First-principles data

With PBEsol, we obtain for Ni_{Pt} (10-fold site) in MoPt2Si3 in Pmc21, #26 (1 out of 8) a near-Fermi-level density of states (DOS, window half-width ≈ 0.4 eV) of 0.230 states/eV per atom. With r2SCAN, we obtain for neutral V_{Y} (site 5 of 5) in LaY14Zr in P4/mmm, #123 (32-atom supercell) a near-Fermi-level density of states (DOS, window half-width ≈ 0.4 eV) of 1.549 states/eV per atom. Calculations on neutral Sb_{Bi} in BaBiSbZn in C2/m, #12 (32-atom supercell) with HSE06 yield a near-Fermi-level density of states (DOS, window half-width ≈ 0.4 eV) of 0.162 states/eV per atom. With WC, we obtain for PPt3Sr in C2/m, #12 a near-Fermi-level density of states (DOS, window half-width ≈ 0.4 eV) of 0.404 states/eV per atom.